First-principles data

When Hf2Al3C4 in P63/mmc is calculated with DFT-r2SCAN, the ε_2 at 3 eV excluding the intraband (Drude) term is 6.0 and the ε_2 at 5 eV excluding the intraband (Drude) term is 9.2.
We ran DFT-r2SCAN on TiTa2B6 in P6/mmm and found that its ε_2 at 0.5 eV excluding the intraband (Drude) term is 43, its ε_2 at 0.75 eV excluding the intraband (Drude) term is 35, its ε_2 at 1 eV excluding the intraband (Drude) term is 25, its ε_2 at 1.25 eV excluding the intraband (Drude) term is 21, its ε_2 at 1.5 eV excluding the intraband (Drude) term is 18 and its ε_2 at 2 eV excluding the intraband (Drude) term is 16.
We ran DFT-r2SCAN on the Y-Sc-Au compound YSc₂Au in #71 and found that its ε_2 at 3 eV excluding the intraband (Drude) term is 7.3 and its ε_2 at 5 eV excluding the intraband (Drude) term is 4.5.
When the Sr-Pd-Al compound SrPd₂Al₃ in #191 is calculated with DFT-r2SCAN, the ε_2 at 0.5 eV excluding the intraband (Drude) term is 98, the ε_2 at 0.75 eV excluding the intraband (Drude) term is 59, the ε_2 at 1 eV excluding the intraband (Drude) term is 35, the ε_2 at 1.25 eV excluding the intraband (Drude) term is 25, the ε_2 at 1.5 eV excluding the intraband (Drude) term is 18 and the ε_2 at 2 eV excluding the intraband (Drude) term is 11.